Computed values

Compound, Symmetry, Case, Functional, Remark, Result
Hf2Zr3Se10, P-1, "As substitutional on Se (site 3 of 5), 1 of 20 replaced", HSE06+D3(BJ), doubtful: it includes the strain energy of another functional's geometry, substitution energy 2.44 eV
CsKZn2As2, P-3m1, "(11-20) surface, 8.4 Å film", DFT-PBEsol, -, calculated smallest direct gap 1.138 eV
TaMo, P4/nmm, "neutral O at an interstitial site, 32-site supercell", DFT-PBEsol, -, density of states within about 0.4 eV of the Fermi level 0.640 states/eV per atom
(1 0 0)-oriented V3Ru4Ni surface, I4/mmm, slab thickness = 4.2 Å, r2SCAN+rVV10, -, density of states within about 0.2 eV of the Fermi level 1.328 states/eV per atom